Task: estimate the r2SCAN result for the Mo(110)/BCC Ta(110) coincidence interface doped with Hf (most stable site, one solute atom per 0.63 nm², matched at 9:8 surface cells, rotated by 19.5°, Ta strained by 1.1% and 1.1%) (remark: an idealized interface, with no sites tried inside the Ta; an atom of the conductor has entered the other material).
Answer: distance from the Hf solute to the nearest Mo atom 2.76 angstrom, Hf solute charge from Bader analysis 1.16 e and Voronoi volume VV of solute Hf 16.2 Å^3